Calculated properties

Crystal	Space group	Functional	Permittivity at 633 nm (ε1)	Permittivity at 633 nm (ε2)
Ru<sub>5</sub>Pt<sub>4</sub>	I4/mmm, tetragonal	r²SCAN	-31	38
Y<sub>6</sub>GaP<sub>2</sub>S<sub>3</sub>	C2/m, monoclinic	r²SCAN	1.2	6.8
LaScNi<sub>2</sub>Ga<sub>2</sub>	P-3m1, trigonal	r²SCAN	-3.4	13
CaSc2Zn9	R-3m	r²SCAN	-6.7	9.3
TiMnFeSb	F-43m, cubic	r²SCAN	4.0	32
PdPtZn	Pm, monoclinic	r²SCAN	-10	19
MgIr<sub>2</sub>Al	P4/mmm, tetragonal	r²SCAN	1.6	12
FePd<sub>8</sub>	I4/mmm, tetragonal	r²SCAN	-18	23
Co<sub>2</sub>Cu	P-3m1, trigonal	r²SCAN	-12	19
CaRh<sub>2</sub>Al<sub>9</sub>	P6/mmm, hexagonal	r²SCAN	16	32
Fe<sub>2</sub>Co	I4/mmm, tetragonal	r²SCAN	-1.8	17
SrMgZn	P21/c	r²SCAN	-13	10
Pd<sub>6</sub>CuAl	P4/mmm, tetragonal	r²SCAN	-11	19
V<sub>4</sub>WRu<sub>5</sub>	P4/mmm, tetragonal	r²SCAN	7.7	34
AsSe	P-3m1	r2SCAN+rVV10	25	37
RhPt<sub>5</sub>Sn<sub>2</sub>	Pbam, orthorhombic	r²SCAN	5.8	46